Computed values

Formula & Space group & Functional & Remark & Result \\
\hline
O$_2$S$_2$SnSr$_2$ & C2/m & r2SCAN & - & maximum phonon frequency 671 cm-1; maximum longitudinal phonon frequency at the Gamma point 671 cm-1; first moment of the normalized phonon density of states 234 cm-1; first-moment Debye temperature 450 K; largest gap in the phonon spectrum 122 cm-1; zero-point energy correction 43.6 meV/atom \\
RhSb3 & Im-3 & r2SCAN & may be too low, without LO-TO splitting & maximum phonon frequency 232 cm-1 \\
BiMgO$_3$ & R3 & r2SCAN & - & maximum phonon frequency 616 cm-1; maximum longitudinal phonon frequency at the Gamma point 612 cm-1; first moment of the normalized phonon density of states 316 cm-1; first-moment Debye temperature 605 K; largest gap in the phonon spectrum 21 cm-1; zero-point energy correction 58.7 meV/atom \\
AlCo$_8$ & I4/mmm & r2SCAN & - & maximum phonon frequency 353 cm-1; first moment of the normalized phonon density of states 220 cm-1; first-moment Debye temperature 421 K; largest gap in the phonon spectrum 29 cm-1; zero-point energy correction 40.8 meV/atom; specific heat capacity at constant volume c$_V$ (T = 298 K) 0.408 J/g·K \\
Cu$_2$O$_5$Y$_2$ & Pna2$_1$ & r2SCAN & - & maximum phonon frequency 632 cm-1; first moment of the normalized phonon density of states 314 cm-1; first-moment Debye temperature 602 K; largest gap in the phonon spectrum 0 cm-1; zero-point energy correction 58.4 meV/atom; specific heat capacity at constant volume c$_V$ (T = 298 K) 0.471 J/g·K \\
Nd$_4$O$_7$Se$_3$Si$_2$ & I4$_1$/amd & r2SCAN & - & maximum phonon frequency 1010 cm-1; maximum longitudinal phonon frequency at the Gamma point 1009 cm-1; first moment of the normalized phonon density of states 337 cm-1; first-moment Debye temperature 646 K; largest gap in the phonon spectrum 150 cm-1; zero-point energy correction 62.7 meV/atom \\
γ-N$_3$Nb$_4$ & I4/mmm & r2SCAN & - & maximum phonon frequency 606 cm-1; first moment of the normalized phonon density of states 325 cm-1; first-moment Debye temperature 623 K; largest gap in the phonon spectrum 183 cm-1; zero-point energy correction 60.4 meV/atom; specific heat capacity at constant volume c$_V$ (T = 298 K) 0.334 J/g·K \\
CsSe$_4$Y & P4/nbm & r²SCAN+rVV10 & - & maximum phonon frequency 267 cm-1; first moment of the normalized phonon density of states 125 cm-1; first-moment Debye temperature 240 K; largest gap in the phonon spectrum 50 cm-1; zero-point energy correction 23.3 meV/atom; specific heat capacity at constant volume c$_V$ (T = 298 K) 0.268 J/g·K \\
BiAlO3 & R-3 & r²SCAN+rVV10 & - & maximum phonon frequency 780 cm-1; maximum longitudinal phonon frequency at the Gamma point 780 cm-1; first moment of the normalized phonon density of states 393 cm-1; first-moment Debye temperature 753 K; largest gap in the phonon spectrum 0 cm-1; zero-point energy correction 73.0 meV/atom \\
Bi$_2$BrO$_4$Yb & P4/mmm & r2SCAN & - & maximum phonon frequency 589 cm-1; first moment of the normalized phonon density of states 252 cm-1; first-moment Debye temperature 484 K; largest gap in the phonon spectrum 0 cm-1; zero-point energy correction 46.9 meV/atom; specific heat capacity at constant volume c$_V$ (T = 298 K) 0.232 J/g·K \\
alunite (Al$_3$H$_6$KO$_{14}$S$_2$) & - & r2SCAN & - & maximum phonon frequency 3678 cm-1; maximum longitudinal phonon frequency at the Gamma point 3678 cm-1; first moment of the normalized phonon density of states 785 cm-1; first-moment Debye temperature 1506 K; largest gap in the phonon spectrum 2361 cm-1; zero-point energy correction 146.0 meV/atom \\
C4H8Cl2NpO3 & C2/c & r²SCAN+rVV10 & - & maximum phonon frequency 3140 cm-1; first moment of the normalized phonon density of states 1035 cm-1; first-moment Debye temperature 1986 K; largest gap in the phonon spectrum 1545 cm-1; zero-point energy correction 192.6 meV/atom; specific heat capacity at constant volume c$_V$ (T = 298 K) 0.485 J/g·K \\
Co(H$_2$PO$_4$)$_2$·2H$_2$O & P2$_1$/c & r²SCAN+U+rVV10 & - & maximum phonon frequency 3408 cm-1; maximum longitudinal phonon frequency at the Gamma point 3408 cm-1; first moment of the normalized phonon density of states 930 cm-1; first-moment Debye temperature 1785 K; largest gap in the phonon spectrum 1043 cm-1; zero-point energy correction 173.0 meV/atom \\
Na3VO3S & R3c & r2SCAN & - & maximum phonon frequency 914 cm-1; maximum longitudinal phonon frequency at the Gamma point 914 cm-1; first moment of the normalized phonon density of states 296 cm-1; first-moment Debye temperature 568 K; largest gap in the phonon spectrum 352 cm-1; zero-point energy correction 55.1 meV/atom \\
TlVO$_2$(SO$_4$)·3H$_2$O & P2$_1$ & r2SCAN & - & maximum phonon frequency 3682 cm-1; maximum longitudinal phonon frequency at the Gamma point 3682 cm-1; first moment of the normalized phonon density of states 846 cm-1; first-moment Debye temperature 1623 K; largest gap in the phonon spectrum 1364 cm-1; zero-point energy correction 157.3 meV/atom \\
B$_{20}$InNi$_{21}$ & Pm$\bar{3}$m & r2SCAN & - & maximum phonon frequency 846 cm-1; first moment of the normalized phonon density of states 382 cm-1; first-moment Debye temperature 733 K; largest gap in the phonon spectrum 130 cm-1; zero-point energy correction 71.1 meV/atom; specific heat capacity at constant volume c$_V$ (T = 298 K) 0.495 J/g·K \\
CCl$_{18}$Cs$_2$Lu$_7$ & R$\bar{3}$ & r²SCAN+rVV10 & has imaginary modes; may be too low, without LO-TO splitting & maximum phonon frequency 455 cm-1 \\
GeAs & R3m & r²SCAN+rVV10 & may be too low, without LO-TO splitting & maximum phonon frequency 318 cm-1 \\
NdNi2Ge2 & I4/mmm & r2SCAN & - & maximum phonon frequency 250 cm-1; first moment of the normalized phonon density of states 157 cm-1; first-moment Debye temperature 301 K; largest gap in the phonon spectrum 0 cm-1; zero-point energy correction 29.2 meV/atom; specific heat capacity at constant volume c$_V$ (T = 298 K) 0.290 J/g·K \\
CuF$_3$ (copper trifluoride) & R$\bar{3}$c & r2SCAN & - & maximum phonon frequency 603 cm-1; maximum longitudinal phonon frequency at the Gamma point 603 cm-1; first moment of the normalized phonon density of states 312 cm-1; first-moment Debye temperature 599 K; largest gap in the phonon spectrum 44 cm-1; zero-point energy correction 58.0 meV/atom \\
C$_6$H$_8$MnN$_8$O$_4$ & Pnnm & r²SCAN+rVV10 & has imaginary modes & maximum phonon frequency 3470 cm-1; maximum longitudinal phonon frequency at the Gamma point 3470 cm-1 \\
Ir$_3$Sn$_7$ & Im$\bar{3}$m & r2SCAN & may be too low, without LO-TO splitting & maximum phonon frequency 229 cm-1 \\
C$_{12}$H$_2$AgCl$_2$N$_4$ & P2/c & r²SCAN+rVV10 & - & maximum phonon frequency 3192 cm-1; first moment of the normalized phonon density of states 763 cm-1; first-moment Debye temperature 1463 K; largest gap in the phonon spectrum 934 cm-1; zero-point energy correction 141.9 meV/atom; specific heat capacity at constant volume c$_V$ (T = 298 K) 0.748 J/g·K \\
Ga$_4$Sb$_2$SeSn & I$\bar{4}$2m & r²SCAN+rVV10 & - & maximum phonon frequency 240 cm-1; maximum longitudinal phonon frequency at the Gamma point 240 cm-1; first moment of the normalized phonon density of states 145 cm-1; first-moment Debye temperature 279 K; largest gap in the phonon spectrum 9 cm-1; zero-point energy correction 27.1 meV/atom \\
LiMgAsO4 & Pnma & r2SCAN & - & maximum phonon frequency 923 cm-1; maximum longitudinal phonon frequency at the Gamma point 923 cm-1; first moment of the normalized phonon density of states 407 cm-1; first-moment Debye temperature 781 K; largest gap in the phonon spectrum 200 cm-1; zero-point energy correction 75.7 meV/atom \\
Ca2(Se2O5)(SeO3) & P-1 & r2SCAN & - & maximum phonon frequency 927 cm-1; maximum longitudinal phonon frequency at the Gamma point 927 cm-1; first moment of the normalized phonon density of states 348 cm-1; first-moment Debye temperature 667 K; largest gap in the phonon spectrum 87 cm-1; zero-point energy correction 64.7 meV/atom \\
Y5Ni2Bi & I4/mcm & r2SCAN & - & maximum phonon frequency 170 cm-1; first moment of the normalized phonon density of states 109 cm-1; first-moment Debye temperature 209 K; largest gap in the phonon spectrum 0 cm-1; zero-point energy correction 20.3 meV/atom; specific heat capacity at constant volume c$_V$ (T = 298 K) 0.252 J/g·K \\
Bi2SiO5 & C2/c & r2SCAN & - & maximum phonon frequency 986 cm-1; maximum longitudinal phonon frequency at the Gamma point 984 cm-1; first moment of the normalized phonon density of states 351 cm-1; first-moment Debye temperature 673 K; largest gap in the phonon spectrum 294 cm-1; zero-point energy correction 65.2 meV/atom \\
Ag$_2$O$_4$Sr & I4$_1$/a & r2SCAN & - & maximum phonon frequency 646 cm-1; maximum longitudinal phonon frequency at the Gamma point 646 cm-1; first moment of the normalized phonon density of states 318 cm-1; first-moment Debye temperature 611 K; largest gap in the phonon spectrum 77 cm-1; zero-point energy correction 59.2 meV/atom \\
Ca$_2$NiO$_6$Te & P2$_1$/c & r²SCAN+U & - & maximum phonon frequency 738 cm-1; maximum longitudinal phonon frequency at the Gamma point 729 cm-1; first moment of the normalized phonon density of states 353 cm-1; first-moment Debye temperature 677 K; largest gap in the phonon spectrum 50 cm-1; zero-point energy correction 65.6 meV/atom \\
Cr$_4$Cu$_2$MgS$_8$ & R$\bar{3}$m & r2SCAN & may be too low, without LO-TO splitting & maximum phonon frequency 423 cm-1 \\
MnV2Se4 & C2/m & r2SCAN & - & maximum phonon frequency 310 cm-1; maximum longitudinal phonon frequency at the Gamma point 310 cm-1; first moment of the normalized phonon density of states 169 cm-1; first-moment Debye temperature 325 K; largest gap in the phonon spectrum 20 cm-1; zero-point energy correction 31.5 meV/atom \\